Calculated properties

monoclinic WSSe in P2/m, no. 10 | rev-vdW-DF2 | E_form -0.49 eV atom⁻¹
monoclinic Cr₃As₂Sb in Pm, no. 6 | GGA-PBE | E_form -0.05 eV atom⁻¹
Hf2SnGeO8 in Immm | GGA-PBEsol | E_form -2.67 eV atom⁻¹
monoclinic SnGeTe₂ in C2, no. 5 | MACE-MPA-0 (machine-learned potential) | E_form -0.20 eV atom⁻¹
tetragonal YSc₃AlN₅ in I4mm, no. 107 | GGA-PBEsol | E_form -1.75 eV atom⁻¹
rhombohedral WB₂ in R-3m, no. 166 | SevenNet-0 (machine-learned potential) | E_form -0.43 eV atom⁻¹
cubic SnTiO₃ in Pm-3m, no. 221 | WC | E_form -2.29 eV atom⁻¹
tetragonal Ni₃Cd₂Ga in P4/mmm, no. 123 | r2SCAN meta-GGA (remark: doubtful: it includes the strain energy of another functional's geometry) | E_form -0.10 eV atom⁻¹
Cu2CdSnO4 in P312 | r2SCAN meta-GGA | E_form -1.14 eV atom⁻¹
tetragonal KSrZrNbO₆ in P4₂/mmc, no. 131 | r2SCAN meta-GGA | E_form -3.23 eV atom⁻¹
Mg4ReGa in F-43m | GGA-PBE | E_form 0.62 eV atom⁻¹
hexagonal WMoS₄ in P-6m2, no. 187 | DFT-LDA (remark: doubtful: it includes the strain energy of another functional's geometry) | E_form -1.06 eV atom⁻¹
monoclinic CaMgOS in Cm, no. 8 | BLYP | E_form -2.47 eV atom⁻¹
BaHf2W2S6 in P4/mmm | revPBE (remark: doubtful: it includes the strain energy of another functional's geometry) | E_form -1.01 eV atom⁻¹
hexagonal TiReSe₄ in P-6m2, no. 187 | vdW-DF-cx (remark: doubtful: it includes the strain energy of another functional's geometry) | E_form -0.56 eV atom⁻¹
trigonal CsRbSnF₆ in P-3m1, no. 164, P-3m1 chemical order, 0% hetero-pairs | GGA-PBEsol | E_form -2.77 eV atom⁻¹
PbGe in F-43m | GGA-PBEsol | E_form 0.26 eV atom⁻¹
trigonal Pb₂SbCl in P3m1, no. 156 | r2SCAN meta-GGA | E_form -0.49 eV atom⁻¹
rhombohedral Ta₆Cr₇ in R-3m, no. 166 | DFT-LDA (remark: doubtful: it includes the strain energy of another functional's geometry) | E_form -0.04 eV atom⁻¹
trigonal LaYO₃ in P3m1, no. 156 | GGA-PBE (remark: doubtful: it includes the strain energy of another functional's geometry) | E_form -3.36 eV atom⁻¹
monoclinic HfSnO₄ in P2₁/c, no. 14 | MACE-MPA-0+D3(BJ) (machine-learned potential) | E_form -2.81 eV atom⁻¹
Ga6P5As in P3m1 | MACE-MPA-0 (machine-learned potential) | E_form -0.42 eV atom⁻¹
tetragonal NaLaAu₄O₈ in I-4, no. 82 | PBE+D3 (remark: doubtful: it includes the strain energy of another functional's geometry) | E_form -1.01 eV atom⁻¹
hexagonal WZrS₂Te₂ in P-6m2, no. 187 | r²SCAN+rVV10 | E_form -0.72 eV atom⁻¹
B19 TiPt in Pmma | GGA-PBE | E_form -0.93 eV atom⁻¹
tetragonal MgCd₂Sn₃O₆ in P4mm, no. 99 | vdW-DF-cx (remark: doubtful: it includes the strain energy of another functional's geometry) | E_form -1.37 eV atom⁻¹
tetragonal NbIr in P4/mmm, no. 123 | r2SCAN meta-GGA | E_form -0.59 eV atom⁻¹
Pb4SSeTe2 in R3m | PET-OMAD-S (machine-learned potential) | E_form -0.27 eV atom⁻¹
orthorhombic CrVO₄ | PBE+U | E_form -2.35 eV atom⁻¹
monoclinic AlBN₂ in Cm, no. 8 | PET-OMAD-S (machine-learned potential) (remark: doubtful: it includes the strain energy of another functional's geometry) | E_form -1.03 eV atom⁻¹
tetragonal ScInAl₂N₄ in I-4, no. 82 | GGA-PBE (remark: doubtful: it includes the strain energy of another functional's geometry) | E_form -1.07 eV atom⁻¹
Cs2TlBiCl6 in Fm-3m | SevenNet-l3i5 (machine-learned potential) | E_form -1.49 eV atom⁻¹